## NaCl-type CeSb, (110) face, film thickness 13.3 Å
PET-OMat-S (machine-learned potential) results
specific surface energy: 0.69 J/m²

## BaFe2H6 (P6/mmm), (10-11) face, film thickness 12.3 Å
PBEsol results
specific surface energy: 0.77 J/m²

## BaH4O2Br2 (C2/c), (001) face, film thickness 15.2 Å
HSE12s results
remark: doubtful: it includes the strain energy of another functional's geometry
specific surface energy: 0.16 J/m²

## MgLaSn (P4/nmm), (100) face, film thickness 9.2 Å
optB88-vdW results
specific surface energy: 1.08 J/m²

## NiAu2 (I4/mmm), (110) surface, 8.0 Å film
LDA results
remark: doubtful: it includes the strain energy of another functional's geometry
specific surface energy: 2.09 J/m²

## TiCoAl2 (R-3m), (11-20) face, film thickness 5.5 Å
EAM (force field) results
specific surface energy: 1.32 J/m²

## Sc4PdAg3 (P4/mmm), (110) face, film thickness 7.1 Å
r²SCAN results
specific surface energy: 1.25 J/m²

## CaAu2GaGe (P4/nmm), (100) face, film thickness 8.6 Å
r²SCAN results
specific surface energy: 0.89 J/m²